DFT results

We ran r²SCAN on orthorhombic W₂O₃(PO₄)₂ (space group Pnnm, orthorhombic) and found that its hole effective mass along the a axis is 3.3 m_e, its m_h* along b is 3.9 m_e and its hole effective mass along the c axis is 18 m_e.